We ran PBEsol ΔSCF on r2SCAN geometries on the Sn_Hf–Liᵢ center in monoclinic HfO₂ (charge -1, atom: O with 1 Li at 1.93 Å and 3 Hf at 2.14 to 2.25 Å, 1.9 Å from the defect) (remark: such values missed their lab check) and found that its O 1s binding energy shift with respect to the corresponding site in the pristine bulk is -0.68 eV and its O 1s core-level binding energy shift relative to the average over O sites in the perfect crystal is -0.44 eV. We ran r2SCAN+rVV10 on the reaction O-GaMe2* + glycol → O-GaMe(OCH2CH2OH)* + CH4 (co-reactant's ligand exchange; following O-H* + GaMe3 → O-GaMe2* + CH4; the grafted Ga is bonded to one O and one OH of the surface) on α-cristobalite SiO2(101) with 4.9 single silanols per nm² (1.63 nm² cell) and found that its final length of the Ga-O bond formed in the reaction is 1.83 Å and its final length of the H-O bond formed in the reaction is 0.97 Å. We ran r2SCAN+rVV10 on the etch step HBr(g) → Br (on 1 Al) + H (on 1 O) (HBr splitting its H-Br bond, starting over Al and O) on hydroxylated α-Al2O3(1-102), with 4.1 terminal OH and 4.1 bridging OH per nm² (1.22 nm² cell) and found that its HOMO level of the slab before the etch step (E_vac = 0) is -6.53 eV, its E_LUMO − E_vac of the slab before reaction is -1.34 eV and its Δμ_z per cell (surface with adsorbed products − initial surface, z pointing out of the surface) is -0.34 e Å. When zinc blende ZnO with Sn on 4.17% of the cation sites and compensating vacancies on 4.17% of the cation sites (stress-free, one quasi-random Zn44Sn2O48 cell) is calculated with DFT-PBEsol (remark: not checked against measurements), the a-axis lattice parameter is 4.563 Å. We ran HSE06 on r2SCAN geometries on an O atom (bonded to 2 Ga and 1 Zn; 3.86 Å from the defect) at an O vacancy holding two H (charge 0; as two H on metals; the missing O was bonded to 3 Ga; nearest metals Ga at 1.8 Å, Ga at 2.1 Å, Ga at 2.2 Å, Ga at 3.1 Å and Zn at 3.4 Å) in Ga-Zn-O in the amorphous phase (Ga:Zn at. ratio 5:1) (remark: such values missed their lab check; a learned potential made the glass) and found that its oxygen-17 quadrupolar coupling C_Q is 6.08 MHz. We ran r2SCAN+rVV10 on the reaction Zn-O + NH3 → Zn-NH2 + H-O of one molecule with one Zn-O bond in InGaZnO₄ (amorphous) (at one 1.95 Å bond picked for a low transition state and for a low product, with the attacked Zn bonded to 4 O, and the leaving O to 2 Zn, 1 Ga and 1 In at angles of 90°, 104° and 157° to the bond, with the molecule beside it, before it reacts) (remark: a learned potential made the glass; other bonds change too) and found that its interatomic distance from the attacked Zn center to the leaving-group O is 1.99 Å, its distance between the attacked Zn and the N of the molecule is 3.00 Å, its interatomic distance between the reacting molecule's N and the migrating H is 1.03 Å and its interatomic distance between the departing O and the migrating H is 3.31 Å. When the Ca_Y–F_O center in cubic O₃Y₂ (charge q = 0, host site Y (CN 6, d(Y–O) = 2.28 Å)) is calculated with DFT-r2SCAN (remark: such values missed their lab check), the O 1s initial-state CLS (binding-energy scale, perfect-crystal reference) of one atom at a distance of 5.2 Å from the defect centre is 0.17 eV. When a surface Pt atom (bonded to 9 Pt, and to N and Ti of the adsorbate; 0.2 Å above the adsorbate-free surface's top heavy atom; one of 2 alike) beside the adsorbed product of the step Ti(NMe2)4 → Ti(NMe2)3* + NMe2* on clean Pt(111) (surface coverage 0.94 nm⁻²) is calculated with PBEsol ΔSCF on r2SCAN+rVV10 geometries (remark: its lab check passed, but had no case like this; the program warned about the relaxation's electronic state; the product may have lower forms), the Pt 4f7/2 core-level binding energy (CLBE, Fermi-level reference, aligned to one measured peak) is 71.36 eV and the Pt 4f7/2 binding energy shift relative to the substrate peak is 0.30 eV. We ran DFT-r2SCAN on polar o-ZrO₂ with 6.25% of the cations replaced by Lu and 1.56% of the O sites left vacant as compensation ((111)-oriented film at -2% biaxial strain, single Zr₃₀Lu₂O₆₃ special quasirandom structure, lowest unconstrained polarization-switching path found for 32 formula units) (remark: not checked against measurements; its saddle is one of uniform reversal) and found that its ferroelectric switching barrier is 20.6 meV per formula unit. When Sn on Ga's site at the Ga core of the 30° Shockley partial in GaAs [F-43m] (Burgers vector 1/6⟨112⟩, line along ⟨110⟩, glide plane (111), core structure: glide set, with its core atoms paired along the line, one defect per 16.0 Å of line) is calculated with DFT-r2SCAN (remark: this method missed its lab check in Si; includes the potential of a charged line, which depends on the cell), the dislocation binding energy of the defect with charge +1, positive if attractive is 0.61 eV. When a Cl atom (bonded to Si; accepting 2 H bonds from O; Cl-Si 2.39 Å) of intact adsorbed SiH2Cl2 on hydroxylated (111)-oriented MgO slab with 13.1 bridged OH groups per nm² (surface coverage 1.09 nm⁻²) is calculated with r2SCAN ΔSCF on r2SCAN+rVV10 geometries (remark: not checked against measurements; at best metastable, as a reacted form is lower; a bond of the surface opens), the E_B(Cl 2p3/2) − E_B(Cl 2p3/2, Cl bonded to Si in SiH₂Cl₂ gas) is -5.42 eV, the initial-state term of ΔE_B(Cl 2p3/2) relative to Cl attached to Si in SiH₂Cl₂ gas is -4.09 eV and the screening contribution to the Cl 2p3/2 binding energy shift with respect to Cl bound to Si in gaseous SiH₂Cl₂ is -1.33 eV. When an O atom (bonded to 2 In and 2 Ga at 1.86 to 2.48 Å) in In-Ga-O in the amorphous phase (In:Ga at. ratio 1:1) (quenched structure 5, no defects) is calculated with DFT-r2SCAN (remark: such values missed their lab check; a learned potential made the glass), the oxygen-17 quadrupolar coupling C_Q is -3.21 MHz and the asymmetry parameter η of the electric field gradient tensor is 0.47.